Computed values

Formula & System & Method & Remark & Result \\
\hline
(0001)-oriented β-Si₃N₄ with 6.0 NH₂ and 6.0 NH surface species per nm² & band of the N-H stretch of hydrogen-bonded NH bonded to two Si (the lower in wavenumber of 2 such; one mode per cell) at the reacting site after the step N-H* + SiMe3Cl → N-SiMe2Cl* + CH4, simulation cell of 1.5 nm² & PBEsol & not checked against measurements; the product may have lower forms; rough, from few k-points & IIR per cell (in-plane, x + y) 1700 km/mol \\
aqueous [Ru(N₂H₄)(H₂O)₅]³⁺ ion & octahedral, doublet, ligand bound by 1 amine N; ligand, in any protonation state: hydrazine & ωB97M-V/SMD//B3LYP-D4 with no outer waters & - & HOMO eigenvalue -10.571 eV; orbital energy of the possibly diffuse LUMO -1.658 eV; continuum solvation free energy ΔG_solv -1911.8 kJ mol⁻¹; dipole moment (origin at the center of mass) 1.82 D \\